Computed values

[HSE06 hybrid DFT] ordered ScBiTe₀.₇₅Se₀.₂₅ (I4mm, No. 107) (remark: doubtful: it includes the strain energy of another functional's geometry): ΔH_mix relative to ScBiTe (P4/nmm) and ScBiSe (P4/nmm) = 13.53 meV per atom